Calculated properties

| compound | space group | system | theory | remark | result |
|---|---|---|---|---|---|
| gas-phase dissociative ionization e⁻ + La(OMe)2 → La(OMe)⁺ + OCH3 + 2 e⁻ | - | - | r²SCAN-D4//ωB97X-D3(BJ) | not checked against measurements | thermochemical threshold at 0 K 9.74 eV |
| the gas-phase reaction HfPh4 → HfPh3 + Ph | - | - | a collision-limit estimate on ωB97M-V//PBE0-D3(BJ) | not checked against measurements | log10 of an upper bound on the high-pressure rate constant in s⁻¹ at 200 °C -22.8; log10 of an upper bound on the high-pressure rate constant in s⁻¹ at 300 °C -15.3; log10 of an upper bound on the high-pressure rate constant in s⁻¹ at 400 °C -10.0 |
| the gas-phase reaction MoOF4 + Si(OH)(CH3)(OSiH3)2 → MoO(OSi(CH3)(OSiH3)2)F3 + HF | - | second reactant: a molecular model of a silanol beside a methyl; surface modeled: a low-k organosilicate | transition-state theory with Eckart tunneling on ωB97M-V//ωB97X-D3(BJ) (ωB97X-V for some structures) | not checked against measurements | log10 of the fraction of collisions leading to reaction at 100 °C (high-pressure limit) -6.9; log10 of the fraction of collisions leading to reaction at 200 °C (high-pressure limit) -6.8; log10 of the fraction of collisions leading to reaction at 300 °C (high-pressure limit) -6.8; log10 of the fraction of collisions leading to reaction at 400 °C (high-pressure limit) -6.8 |
| Si(111), with one H on each top Si atom, then modified (added H: 5.2 per nm²) | - | recoil ejection of SiH3 from the surface, SiH3 with 1 Si-Si bond to the surface given 3.931 eV of translational energy straight out along the normal, its Si starting 0.55 Å under the highest atom, single run in a 1.15 nm² cell at 0 K | r²SCAN molecular dynamics | - | rise in potential energy 10.56 fs into the simulation 0.66 eV; rise in potential energy 23.3 fs into the simulation 1.57 eV; rise in potential energy 38.7 fs into the simulation 2.35 eV; rise in potential energy 58.5 fs into the simulation 3.02 eV; rise in potential energy 87.1 fs into the simulation 3.43 eV |
| cyclic C(C(C)(CH3))CCC(CH)CHCH adsorbed on Ru(0001) | - | - | rev-vdW-DF2 | - | sum of net atomic Bader charges over the adsorbate -1.30 e; change in work function due to adsorption of one adsorbate per 1.59 nm² -0.54 eV; highest unscaled harmonic adsorbate frequency ω_max 3081 cm⁻¹ |
| Si vacancy with added 3 H near the interface of SiO2 on Si(001) (model 3) | - | distance from interface 1 into the Si: 3.4 Å | HSE06 | one site in one model; includes a wider rearrangement of the stack; not checked against measurements | E_B (positive = exothermic binding) from 3 atomic H, same charge -1 on both sides of the reaction 8.75 eV; binding energy (positive if bound) relative to 3 free H atoms (Fermi level at the CBM of Si) 8.75 eV |
| hexagonal La2O3 | P-3m1 | Mn on La's site, net spin 4 μB at charge 0 and 5 μB at charge -1 | HSE06 + one-dimensional multiphonon theory | a lower electronic state was found; the carrier changes its orbital on the way; one vibration describes it poorly; the host also self-traps holes; from an extrapolated curve; near or past the s-wave limit, so it only shows fast capture; depends on where the coupling is taken; such values missed their lab check badly, and real capture can be far faster | hole capture cross section by direct multiphonon emission at 300 K for the defect in charge state -1 1.5e-13 cm²; hole capture cross section by direct multiphonon emission at 150 K for the defect in charge state -1 2.3e-13 cm²; hole capture cross section by direct multiphonon emission at 450 K for the defect in charge state -1 1.3e-13 cm²; hole trapping coefficient at 300 K via direct multiphonon emission, trap charge state -1 prior to capture 1.2e-06 cm³/s; activation energy of the hole capture cross section near 300 K for charge state -1 -0.01 eV |
| gas-phase ion-pair formation e⁻ + Ga(iPr)3 → Ga(iPr)2⁺ + iPr⁻ + e⁻ | - | - | B2GP-PLYP-D3(BJ)//ωB97X-D3(BJ) | not checked against measurements | thermochemical threshold at 0 K 8.71 eV |
| low-density amorphous InGaZnO4 (4.75 g/cm³) | - | Ga atom (bonded to 4 O at 1.83 to 1.86 Å) (the lower in coupling of 2 such), no defects, quench #8 | r²SCAN with semicore states | such values missed their lab check; a learned potential made the glass | C_Q(⁷¹Ga) -18.5 MHz |
| a-Si3N4 with 4.3 NH2/nm² and 4.3 NH/nm² | - | reaction N-[C4H8O]* + Mo(NtBu)2(NMe2)2 → N-Mo(NtBu)2(NMe2)* + [C4H8O]NMe2* (Mo(NtBu)2(NMe2)2 = bis(tert-butylimido)bis(dimethylamido)molybdenum) at a full inhibitor layer of butanal (bound by butanal → C4H8O*; 0.9 per nm²), surface cell area 1.16 nm², p = 10 Pa | transition-state theory on optB88-vdW//r²SCAN+rVV10 | not checked against measurements; crowded by its periodic images; from a constrained structure, not a true saddle; its edge-sharing tetrahedra may be unusually reactive; one patch of a glass that a learned potential made; the final products' energy is unknown; the slab has a lower form; with estimated vibrations | log10 of the net rate per site in s⁻¹ at 150 °C, ignoring competing reactions -51.0; log10 of the net rate per site in s⁻¹ at 250 °C, ignoring competing reactions -40.2; log10 of the net rate per site in s⁻¹ at 350 °C, ignoring competing reactions -34.5 |
| silanol-terminated SiO2(101) in the α-cristobalite structure, α_OH = 4.9 OH/nm² (single silanols only) | - | reaction O-Hf(OEt)3* → O-HfH(OEt)2* + MeCH=O (β-hydride elimination; following O-H* + Hf(OEt)4 → O-Hf(OEt)3* + EtOH; the grafted Hf is bonded to one O and one OH of the surface), A = 1.63 nm² per surface cell | r²SCAN+rVV10 | the saddle may be that of another motion | TS distance between the Hf and H atoms that become bonded 1.96 Å; transition-state interatomic distance of the C–H bond broken in the reaction 2.50 Å; transition-state interatomic distance of the Hf–O bond broken in the reaction 2.29 Å; lower bound on the imaginary mode frequency at the first-order saddle point 50 cm⁻¹ |
| substitutional Mo on one Al site 4.0 Å below the Al-terminated Al3Ti(110) surface | - | - | RPBE on rescaled rev-vdW-DF2 geometries | the same calculation in rev-vdW-DF2 missed its lab check on pure metals | Mo_Al defect formation energy with chemical potentials from solid Mo and solid Al 0.78 eV |